Calculated properties

freestanding Hf$_{0.5}$Zr$_{0.5}$O$_2$ membrane with (111) faces and 5 cation layers, derived from the polar oIII polymorph (Pca2_1), polar axis c, Hf and Zr in alternate planes, with 2 × (O replaced by 2 F) on each face per 45 Å² cell by one-shot HSE06 on r²SCAN+rVV10 orbitals and geometries (remark: not checked against measurements) -> relative energy of the parent bulk polymorph, referenced to bulk monoclinic P21/c 66.1 meV per cation, change in ionization potential relative to the bare film (from the bulk VBM, averaged over both surfaces) 0.85 eV
unsupported (110) nanosheet comprising 6 cationic layers of t-HfO$_2$ (P42/nmc), indexed on a 3.6 × 3.6 × 5.2 Å cell, with 2 NH3 taken up on each face per 26 Å² cell by PBEsol on r²SCAN+rVV10 geometries (remark: not checked against measurements) -> relative energy of the parent bulk polymorph, referenced to bulk monoclinic P21/c 134.8 meV per cation
unsupported (110) nanosheet comprising 6 cationic layers of t-ZrO$_2$ (P42/nmc), indexed on a 3.6 × 3.6 × 5.2 Å cell, with 2 × (O replaced by 2 F) on each face per 26 Å² cell by r²SCAN+rVV10 (remark: not checked against measurements) -> relative energy of the parent bulk polymorph, referenced to bulk monoclinic P21/c 60.9 meV per cation